| Crystal | Space group | System | Theory | Remark | Energy of substitution [eV] |
|---|---|---|---|---|---|
| Bi<sub>4</sub>Sr<sub>8</sub>OF<sub>2</sub> | #139 | Sn replacing Bi (Sn<sub>Bi</sub>) (14-fold site), sublattice concentration 1/8 | r2SCAN | - | 1.61 |
| W<sub>2</sub>VSi<sub>6</sub> | #139 | Mn replacing vanadium (Mn<sub>V</sub>), sublattice concentration 1/4 | MACE-MPA-0 (machine-learned potential) | - | 0.50 |
| Au<sub>3</sub>MgBa<sub>2</sub>Ge<sub>4</sub> | #115 | Si replacing Ge (Si<sub>Ge</sub>) (site 1 of 3), sublattice concentration 1/16 | r2SCAN+D3(BJ)-ATM+SOC | doubtful: it includes the strain energy of another functional's geometry | 0.13 |
| Al<sub>3</sub>RhSc<sub>3</sub>Si<sub>2</sub> | #189 | Sn replacing Al (Sn<sub>Al</sub>), sublattice concentration 1/9 | r2SCAN-L | doubtful: it includes the strain energy of another functional's geometry | 1.21 |
| CaMg2Au2 | I4/mmm | Cd substituting for Mg, 1 in 10 | PET-OMat-S (machine-learned potential) | - | 0.28 |
| SrMgPdZn | R3m | Ca substituting for Sr, 1 in 13 | r2SCAN | - | 0.07 |
| La<sub>6</sub>GeTe<sub>3</sub>S<sub>2</sub> | #12 | I replacing Te (I<sub>Te</sub>) (site 2 of 2), sublattice concentration 1/9 | r2SCAN+SOC | doubtful: it includes the strain energy of another functional's geometry | 0.77 |
| InGaTe2 | - | Pb substituting for In in a sheet, 1 in 9 | r2SCAN | - | 1.21 |
| SnGeSeTe | #8 | P replacing Se (P<sub>Se</sub>), sublattice concentration 1/9 | optB88-vdW | doubtful: it includes the strain energy of another functional's geometry | 1.06 |
| Y3Pd2Cu | P-3m1 | Fe substituting for Pd (site 3 of 3), 1 in 12 | r2SCAN | - | 2.36 |
| Se2S | P21 | As substituting for Se (site 2 of 2), 1 in 24 | HSE06+D3(BJ) | doubtful: it includes the strain energy of another functional's geometry | 0.69 |
| Co<sub>6</sub>TiP<sub>4</sub> | #187 | Cl replacing P (Cl<sub>P</sub>) (6-fold site), sublattice concentration 1/12 | PET-OMAD-S (machine-learned potential) | - | 2.95 |